We ran HISS on Re substituting for Hf in baddeleyite-type HfO2 (N↑ − N↓ equivalent to 2 μB at q = +1 and 3 μB at q = 0) (remark: a lower electronic state was found; the host also self-traps holes; such barriers missed their lab check, and real ones can be far lower) and found that its Marcus barrier for hole capture in charge state 0 is 0.41 eV. When a monovacancy adjacent to a H interstitial defect in c-Si (N↑ − N↓ equivalent to 0 μB at q = +1 and 1 μB at q = 0) is calculated with DD-r²SCAN (remark: the carrier changes its orbital on the way; such barriers missed their lab check, and real ones can be far lower), the Eb (Marcus), electron capture, q = +1 is 1.44 eV, the classical hole-capture energy barrier from the crossing of the configuration-coordinate curves, initial charge 0 is 0.00 eV and the Marcus barrier for hole capture in charge state 0 is 0.00 eV.